DFT results

Crystal  System  Functional  Result
second transition state for Si–O bond breaking in aqueous SiO2 etching by H2O with the aid of HF (cluster model Si(OSiH3)2(OH)-OSiH3)  3 further explicit waters, etchant at 1 mol/L, associative path; at this point: Si-O breaks and 2 H transfers  B3LYP-D4/C-PCM  Si–O(leaving group) distance 1.874 Å; imaginary frequency magnitude 479 1/cm
first transition state in the aqueous cleavage of the Si-O bond of Si(OH)2F-OSi(OH)3 (a cluster model of SiO2) by water (helped by NH4⁺)  3 further explicit waters, etchant at 1 mol/L, associative path; at this point: Si-O forms  B3LYP-D4/C-PCM  Si–O(leaving group) distance 1.620 Å; imaginary frequency magnitude 163 1/cm; forming Si–O bond distance 2.271 Å; angle between the incoming and leaving groups at the reaction center 83 degrees
first intermediate in the aqueous cleavage of the Si-O bond of Si(OSiH3)3-OH (a cluster model of SiO2) by water  3 further explicit waters, in pure water, associative path; at this point: adduct  B3LYP-D4/C-PCM  Si–O(leaving group) distance 1.675 Å
first transition state in the aqueous cleavage of the Si-O bond of Si(CH3)2(CH2OC(O)(C(CH3)(=CH2)))-OCH3 by OH⁻  3 further explicit waters, etchant at 1 mol/L, associative path; at this point: Si-O forms  B3LYP-D4/C-PCM  Si–O(leaving group) distance 1.706 Å; imaginary frequency magnitude 57 1/cm; forming Si–O bond distance 2.647 Å; angle between the incoming and leaving groups at the reaction center 174 degrees
first transition state in the aqueous cleavage of the Si-O bond of Si(CH3)3-OSiH3 (a cluster model of a low-k organosilicate) by F⁻ with NH4⁺  3 further explicit waters, etchant at 1 mol/L, its parts already together, associative path; at this point: Si-F forms  B3LYP-D4/C-PCM  Si–O(leaving group) distance 1.784 Å; imaginary frequency magnitude 102 1/cm; forming Si–F bond distance 2.224 Å; angle between the incoming and leaving groups at the reaction center 177 degrees
third transition state in the aqueous cleavage of the Si-O bond of SiF3-OGe(OH)3 (a cluster model of SiGe's oxide) by OH⁻  3 further explicit waters, etchant at 1 mol/L, associative path; at this point: 3 H transfers  B3LYP-D4/C-PCM  Si–O(leaving group) distance 1.826 Å; imaginary frequency magnitude 656 1/cm
third intermediate in the aqueous cleavage of the Si-O bond of SiF3-OSi(OH)3 (a cluster model of SiO2) by NH2O⁻  3 further explicit waters, etchant at 1 mol/L, associative path; at this point: adduct  B3LYP-D4/C-PCM  Si–O(leaving group) distance 1.738 Å
second transition state in the aqueous cleavage of the Si-O bond of Si(OH)3-OH by OH⁻  3 further explicit waters, etchant at 1 mol/L, associative path; at this point: Si-O breaks  B3LYP-D4/C-PCM  Si–O(leaving group) distance 2.389 Å; imaginary frequency magnitude 170 1/cm
the fourth transition state in the aqueous cleavage of the Si-O bond of SiF3-OH by OH⁻  3 further explicit waters, etchant at 1 mol/L, associative path; at this point: Si-O breaks  B3LYP-D4/C-PCM  Si–O(leaving group) distance 2.475 Å; imaginary frequency magnitude 89 1/cm
second transition state in the aqueous cleavage of the Si-O bond of Si(CH3)(OH)2-OH (a cluster model of a low-k organosilicate) by HF  3 further explicit waters, etchant at 1 mol/L, associative path; at this point: 2 H transfers  B3LYP-D4/C-PCM  Si–O(leaving group) distance 1.702 Å; imaginary frequency magnitude 666 1/cm
second transition state in the aqueous cleavage of the Si-O bond of Si(OSiH3)F2-OSiH3 (a cluster model of SiO2) by water (helped by acetic acid)  3 further explicit waters, etchant at 1 mol/L, associative path; at this point: 2 H transfers  B3LYP-D4/C-PCM  Si–O(leaving group) distance 1.682 Å; imaginary frequency magnitude 649 1/cm
second intermediate in the aqueous cleavage of the Si-O bond of SiH3-OH by HF2⁻  3 further explicit waters, etchant at 1 mol/L, associative path; at this point: adduct  B3LYP-D4/C-PCM  Si–O(leaving group) distance 2.044 Å; length of the new Si-F bond 1.717 Å; entering group–reaction centre–leaving group bond angle 178 degrees
transition state in the aqueous cleavage of the Si-O bond of Si(CH3)-O at a corner of the cage Si4O6, whose other corners bear H (a cluster model of a low-k organosilicate) by acid hydrolysis with H3O⁺  3 further explicit waters, etchant at 1 mol/L, direct path with no adduct; at this point: Si-O forms, Si-O breaks and 2 H transfers  B3LYP-D4/C-PCM  Si–O(leaving group) distance 1.985 Å; imaginary frequency magnitude 541 1/cm; forming Si–O bond distance 1.911 Å; angle between the incoming and leaving groups at the reaction center 176 degrees
TS for the gas-phase reaction of CH3C(O)OH with cyclo[NHSiH2NHSiH2] to give CH3C(O)OSiH2NHSiH2NH2  singlet path; second reactant: a molecular model of a silazane ring of two Si; surface modeled: silicon nitride  ωB97X-D3(BJ)  forming Si–O bond length 2.09 Å; MBO(Si···O) for the bond being formed 0.43
second intermediate in the aqueous cleavage of the Si-O bond of Si(OH)3-OAs(OH)2 (a cluster model of arsenic-doped oxide) by H3PO4  3 further explicit waters, etchant at 1 mol/L, associative path; at this point: adduct  B3LYP-D4/C-PCM  Si–O(leaving group) distance 1.975 Å
second intermediate in the aqueous cleavage of the Si-O bond of Si(CH2NH2)(OH)2-OSiH3 (a cluster model of a low-k film or a silane's monolayer) by water (helped by H3PO4)  3 further explicit waters, etchant at 1 mol/L, associative path; at this point: adduct  B3LYP-D4/C-PCM  Si–O(leaving group) distance 1.813 Å